Computed values

zinc beryllium selenide ZnBe<sub>4</sub>Se<sub>5</sub> (space group P2<sub>1</sub>, #4); G₀W₀@r2SCAN, before the exciton; calculated E<sub>g</sub> (G0W0, no excitonic correction): 4.67 eV
potassium sodium sulfide KNaS<sub>4</sub> (space group I-42d, #122); G₀W₀@r2SCAN, before the exciton; calculated E<sub>g</sub> (G0W0, no excitonic correction): 3.90 eV
barium nickel tin oxide Ba<sub>9</sub>Ni<sub>4</sub>Sn<sub>5</sub>O<sub>27</sub> (space group R-3m, #166); G₀W₀@r2SCAN, before the exciton; calculated E<sub>g</sub> (G0W0, no excitonic correction): 3.44 eV
T2-MgAl<sub>2</sub>C<sub>2</sub>; G₀W₀@r2SCAN, before the exciton; calculated E<sub>g</sub> (G0W0, no excitonic correction): 2.75 eV
Se<sub>4</sub>O<sub>7</sub> (space group P2<sub>1</sub>, #4); G₀W₀@r2SCAN, before the exciton; calculated E<sub>g</sub> (G0W0, no excitonic correction): 3.98 eV
Li<sub>2</sub>GaAl<sub>3</sub>O<sub>4</sub>N<sub>2</sub> (space group Pmc2<sub>1</sub>, #26); G₀W₀@r2SCAN, before the exciton; calculated E<sub>g</sub> (G0W0, no excitonic correction): 5.66 eV
calcium aluminum thorium oxide CaAl<sub>2</sub>ThO<sub>6</sub> (space group Pmn2<sub>1</sub>, #31); G₀W₀@r2SCAN, before the exciton; calculated E<sub>g</sub> (G0W0, no excitonic correction): 8.60 eV
calcium cadmium oxide Ca<sub>2</sub>CdO<sub>3</sub> (space group C2/m, #12); G₀W₀@r2SCAN, before the exciton; calculated E<sub>g</sub> (G0W0, no excitonic correction): 4.44 eV
magnesium zinc oxide MgZnO<sub>2</sub> (space group P2/m, #10); G₀W₀@r2SCAN, before the exciton; calculated E<sub>g</sub> (G0W0, no excitonic correction): 4.48 eV
PdSe<sub>2</sub>O<sub>5</sub> (space group C2/c, #15); G₀W₀@r2SCAN, before the exciton; calculated E<sub>g</sub> (G0W0, no excitonic correction): 2.97 eV
Na<sub>2</sub>Ba<sub>2</sub>(O<sub>2</sub>)<sub>3</sub> (space group C2/m, #12); G₀W₀@r2SCAN, before the exciton; calculated E<sub>g</sub> (G0W0, no excitonic correction): 5.64 eV
Cs<sub>2</sub>K<sub>5</sub>SbTe<sub>2</sub> (space group I4/mmm, #139); G₀W₀@r2SCAN, before the exciton; calculated E<sub>g</sub> (G0W0, no excitonic correction): 2.30 eV
MgO (space group Fm-3m); G₀W₀@r2SCAN, before the exciton; calculated E<sub>g</sub> (G0W0, no excitonic correction): 8.11 eV
aluminum nitride AlN (space group Pm-3n, #223); G₀W₀@r2SCAN, before the exciton; calculated E<sub>g</sub> (G0W0, no excitonic correction): 4.74 eV